Calculated properties

hydroxylated ($\bar{1}$11) facet of m-HfO$_2$ bearing 2.3 terminal and 2.3 bridging OH groups plus 2.3 adsorbed H$_2$O per nm², O atom (bonded to H and C; accepting an H bond from O, donating an H bond to O) of intact adsorbed hexafluoroacetylacetone (enol), areal coverage of 0.76 per square nanometer / r2SCAN on r2SCAN+rVV10 geometries (remark: at best metastable, as a reacted form is lower; a bond of the surface opens) / Bader atomic charge q(O) in the electronic ground state: -1.20 e / final-state Bader charge of O, including the core-hole charge: -0.72 e / extra electrons in the adsorbate's Bader volumes with the core hole relative to the ground state (overestimate of charge transfer): 0.24
amorphous SiO$_2$ with a surface OH density of 4.1 nm⁻², band of the Si-O stretch of OH bonded to Si (the lower in wavenumber of 2 such; one mode per cell) at the reacting site before the step O-H* + O-Hf(NEtMe)3* → (O)2Hf(NEtMe)2* + HNEtMe (earlier: Hf(NEtMe)4 binds at O-H and loses NEtMe as HNEtMe), cell area 1.5 nm² / rev-vdW-DF2 (remark: not checked against measurements; one small patch, and a learned potential made the glass; less sure, as it couples to atoms that were held) / IR intensity per cell with the field normal to the surface: 7.3 km/mol
AlI$_3$* → AlI$_2$* + I* step on NiAl(110) with Al/Ni termination and a dmap precoverage of 2.4 nm⁻², 1.64 nm² cell, dmap: 1-dimethylamino-2-propoxide / r2SCAN+rVV10//rev-vdW-DF2 (remark: the same calculation in rev-vdW-DF2 missed its lab check on clean surfaces' barriers; it may split as it lands; the layer has a lower arrangement that the search missed; the saddle has no imaginary mode on a rigid slab) / intrinsic activation energy of the surface step, from the adsorbed reactant: 0.44 eV
gaseous WOBr4, name: tetrabromooxotungsten / G0W0@ωB97X-D3(BJ)//ωB97X-D3(BJ) (remark: not checked against measurements) / vertical ionization energy from occupied level 1 (counted from the HOMO, degenerate levels as one): 9.9 eV / vertical ionization energy from occupied level 2 (counted from the HOMO, degenerate levels as one): 10.7 eV / vertical ionization energy from occupied level 3 (counted from the HOMO, degenerate levels as one): 11.2 eV / vertical ionization energy from occupied level 4 (counted from the HOMO, degenerate levels as one): 12.0 eV / vertical ionization energy from occupied level 5 (counted from the HOMO, degenerate levels as one): 12.6 eV / vertical ionization energy from occupied level 6 (counted from the HOMO, degenerate levels as one): 13.3 eV
wurtzite ZnO with Co on 25% of the cation sites, stress-free, one quasi-random Zn36Co12O48 cell / HSE06 hybrid DFT (remark: this method missed its lab check; an electronic state is unsure) / computed electronic band gap (counting any defect levels): 1.91 eV
MgZnSe2 in P-4m2, Fe on Zn's site, an ordered alloy / DD-RSH-CAM / shortest Fe–Se separation, defect charge +1: 2.44 Å / displacement of Fe from the lattice site in charge state +1: 0.00 Å / shortest Fe–Se separation, defect charge 0: 2.53 Å / displacement of Fe from the lattice site in charge state 0: 0.00 Å
SiO2 on Si(001) (model 3), Si atom (bonded to 1 H at 1.69 Å and 4 Si at 2.34 to 2.49 Å; bonded to the added H; 7.8 Å into the Si from the other interface) at interstitial H (charge -1; 8.9 Å into the Si from the interface) in a stack / HSE06 ΔSCF (remark: atoms' shifts narrowly missed their lab check; one small model of the interface; the frozen core made Si's shifts 12% too large in test molecules) / Si 2p CLS vs. the average BE inside defect-free Si: -0.48 eV
Al(CH$_3$)$_3$* on Al/Sc-terminated Al$_3$Sc(111) precovered with 7.7 Br*/nm², surface cell area 1.16 nm² / RPBE//rev-vdW-DF2 (remark: the same calculation in rev-vdW-DF2 missed its lab check on clean surfaces; it binds differently on the clean surface) / weakening of adsorption relative to the clean surface (positive if weaker): 0.41 eV